DFT results

compound & symmetry & functional & remark & result \\
\hline
Na3AuO & Pm-3m & DFT (PBEsol) & - & calculated band gap 0.99 eV \\
Ba2CoAgC & P4/mmm & HSE06 hybrid DFT & - & density of electronic states g(E) within roughly 0.2 eV on either side of the Fermi level 0.482 states/eV per atom; G_H 22.15 GPa; E_Hill 58.19 GPa; elastic stiffness constant C11 91.09 GPa; elastic stiffness constant C12 26.69 GPa; elastic stiffness constant C13 9.48 GPa \\
Ti3N2 & R-3c & optB86b-vdW & - & volume 11.1 A^3/atom \\
La2AgZn3 & Cm & DFT (PBEsol) & without LO-TO splitting & highest optical phonon frequency at Γ 173 cm^-1 \\